Calculated properties

AgCuGe2 (P-3m1) / PET-OMat-S (machine-learned potential) / shear modulus (Hill average) 18.68 GPa / Young's modulus (Hill average) 51.21 GPa / elastic constant C11 90.43 GPa / elastic constant C12 62.15 GPa / elastic constant C13 42.30 GPa / elastic constant C33 119.2 GPa
β-MoB2 / PBEsol / density of states within about 0.2 eV of the Fermi level 0.307 states/eV per atom / Drude plasma energy (mean over directions) 6.234 eV / Drude plasma energy (in the basal plane) 5.521 eV / Drude plasma energy (along c) 7.460 eV / resistivity times mean free path, ρλ (mean over directions) 8.720 10⁻¹⁶ Ω m² / resistivity times mean free path, ρλ (in the basal plane) 10.30 10⁻¹⁶ Ω m²
ordered Nb0.5Ta0.5W (Cmm2) / r²SCAN / density of states within about 0.2 eV of the Fermi level 0.663 states/eV per atom / mean Fermi velocity 5.889 10⁵ m/s / shear modulus (Hill average) 87.65 GPa / Young's modulus (Hill average) 235.0 GPa / Drude plasma energy (mean over directions) 7.053 eV / resistivity times mean free path, ρλ (mean over directions) 7.296 10⁻¹⁶ Ω m²
Heusler HfCu2Al (Fm-3m) / PBEsol / volume 14.4 Å³ per atom
K2Te (Fm-3m), +2% biaxial strain in the (001) plane, other dimensions held / r²SCAN (remark: doubtful) / hole mass (harmonic mean over directions) 2.606 m_e
MgLi2In (Fm-3m), on the lattice of MgAg2In / PBEsol / density of states within about 0.2 eV of the Fermi level 0.302 states/eV per atom / mean Fermi velocity 10.11 10⁵ m/s
RuNiSi4 (P4/mmm) / PBE (remark: without LO-TO splitting) / highest zone-center phonon frequency 379 cm⁻¹
InTiAlP3 (P3m1) / r²SCAN / net magnetic moment 0.17 μB per atom